First-principles data

## YInSTe (R3m)
r2SCAN meta-GGA results
average volume per atom: 30.7 Å³/atom

## CsLi2VO4 (I-42m)
MS2 results
average volume per atom: 14.6 Å³/atom